DFT results

| crystal | symmetry | method | remark | ΔE_f [eV/atom] |
|---|---|---|---|---|
| Pb2Hg4STe5 | P3m1 | r2SCAN+rVV10+SOC | - | -0.16 |
| Sc2In2YN5 | C2/m | PBEsol | - | -1.09 |
| ordered W0.5Mo2.5Pt | P-4m2 | LDA | doubtful: it includes the strain energy of another functional's geometry | -0.10 |
| IrPtCuAl | F-43m | HSE06 | doubtful: it includes the strain energy of another functional's geometry | -0.67 |
| Te4Sb3AsBr4 | Cm | PET-MAD-S 1.6+D3(BJ) (machine-learned potential) | - | -0.44 |
| Ti2Sn | I4/mmm | RPA@PBEsol | doubtful: it includes the strain energy of another functional's geometry | -0.39 |
| HfV3O8 | Immm | LDA | doubtful: it includes the strain energy of another functional's geometry | -3.05 |
| CrMn2Pd | Fm-3m | MACE-MPA-0 (machine-learned potential) | - | -0.06 |
| Mg2Zn3Te5 | I-4m2 | TM | doubtful: it includes the strain energy of another functional's geometry | -0.53 |
| Ga4TeSeS2 | Cm | PET-OMat-S+D3(BJ) (machine-learned potential) | - | -0.55 |
| Ag4CuAu3As4 | I-42m | PBEsol | - | 0.13 |
| ordered Ga0.625In0.375Sb | P3m1 | PBEsol | - | -0.07 |